First-principles data

When Ag2MoTe4 (space group I-42m, tetragonal) is calculated with rVV10+U (remark: doubtful: the gap is so narrow that the bands may be inverted), the electron effective mass is 0.53 m0.